One H2O molecule in amorphous phase of GeSe (at one cell's lowest site, centred 1.11 Å from the nearest atom of the undisturbed glass, closest contact O to Ge 2.00 Å, at rest) was studied in r2SCAN+rVV10 (remark: a learned potential made the glass), where its harmonic wavenumber of the guest with the glass held still (highest mode) equals 3560 cm-1, its harmonic wavenumber of the guest with the glass held still (2nd highest mode) equals 2860 cm-1, its harmonic wavenumber of the guest with the glass held still (3rd highest mode) equals 1490 cm-1, its harmonic wavenumber of the guest with the glass held still (4th highest mode) equals 810 cm-1, its harmonic wavenumber of the guest with the glass held still (5th highest mode) equals 590 cm-1 and its harmonic wavenumber of the guest with the glass held still (6th highest mode) equals 380 cm-1.
Within r2SCAN+rVV10, one He atom in amorphous MgAl2O4 (at one cell's lowest site, centred 2.47 Å from the nearest atom of the undisturbed glass, closest contact He to Al 2.49 Å, at rest) (remark: a learned potential made the glass) is found to have a harmonic wavenumber of the guest with the glass held still (highest mode) of 380 cm-1, a harmonic wavenumber of the guest with the glass held still (2nd highest mode) of 300 cm-1 and a harmonic wavenumber of the guest with the glass held still (3rd highest mode) of 210 cm-1.